An ordered monolayer of the aminosilane C14H16F17NSi (O-H* + R-SiMe2(NMe2) → O-SiMe2R* + HNMe2, R = 1H,1H,2H,2H-perfluorodecyl) on hydroxylated rutile SnO2(110), with 4.7 terminal OH and 4.7 bridging OH per nm² (3.11 molecules per nm², 2 per cell) was studied in rev-vdW-DF2 (remark: sensitive to the slab's thickness), where its N_gauche in the tails equals 0 per cell, its ⟨N_bonds⟩ (molecule–surface) equals 1 per molecule and its average Si–O bond length (molecule–surface) equals 1.72 angstrom.